Simulation summary

Ga3PtSr in I4mm, No. 107, at 5 GPa; BEEF-vdW; near-Fermi-level density of states (DOS, window half-width ≈ 0.2 eV): 0.410 states/eV per atom
Fe7Ga in Fm-3m; DFT-LDA; near-Fermi-level density of states (DOS, window half-width ≈ 0.2 eV): 1.344 states/eV per atom; spin polarization near the Fermi level: -6.65 %; largest local spin magnetic moment μ_spin: 2.264 Bohr magnetons